Q: What does r2SCAN+rVV10 give for the etch step (*Ge)GeF3 + H2O(g) → *GeH + GeF3(OH)(g) (H2O breaking the last Ge-Ge back bond; once the site has reacted with 2 HF) on Ge(100)-(2×1):H with one H per dimer atom (A_cell = 1.28 nm²) (remark: not checked against measurements)?
A: The adsorption energy ΔE_ads of the unreacted species (more negative = more strongly bound) is -0.37 eV.

Task: estimate the ωB97M-V//ωB97X-D3(BJ) result for dissociative electron ionisation of an isolated CF3OO molecule giving neutral CF3O, O⁺ and 2 outgoing electrons (parent molecule: trifluoromethylperoxyl radical) (remark: not checked against measurements; unsure, as CCSD(T) disagrees).
Answer: thermodynamic energy threshold E_thr at 0 K 16.43 eV